Task: estimate the r2SCAN result for magnesium at the Σ5 (310)[001] symmetric tilt grain boundary in fcc aluminum (1 solute atom per 1.01 nm²) (remark: not checked against measurements).
Answer: free-surface segregation energy from a substitutional site in bulk Al (negative if bound) (solute left where the cleavage finds it) -0.36 eV